WNbS2Se2, atomically thin sheet, under an in-plane biaxial strain of -1.6%
functional: PBE
mean distance to the nearest neighbour: 2.465 Å
height between the outermost atoms: 3.302 Å
shortest distance from Se to its first shell of neighbours: 2.549 Å
longest distance from Se to its first shell of neighbours: 2.600 Å

VO2 (I41/amd, tetragonal)
functional: revTPSS
net magnetic moment: 0.3 μB per atom